DFT results

Calculations on a Mn atom occupying a Ga lattice site neighboring H in an interstitial position in hexagonal GaN (charge 0, spin 5/2, about C3v symmetry, nucleus: Ga with 4 N at 1.93 to 2.00 Å, 2.73 Å from the atom with the most spin, mean of 3 alike) with PBEsol on HSE06 geometries (remark: the isotropic part lacks core polarization) yield an isotropic hyperfine parameter a(⁶⁹Ga) of 4.83 MHz and a ⁶⁹Ga anisotropic hyperfine parameter b (A∥ = a + 2b) of 0.68 MHz.